We ran HSEsol on the (100) facet of Fe2Co2Ni intermetallic (I4mm, no. 107) (film thickness 3.7 Å) (remark: doubtful: the run may have ended in a false, metastable or unconverged electronic or spin state) and found that its net spin moment is 2.2 μB/atom. We ran r²SCAN on the (11-20) facet of CoPdNi2 intermetallic (P-6m2, no. 187) (film thickness 6.4 Å) and found that its net spin moment is 0.9 μB/atom.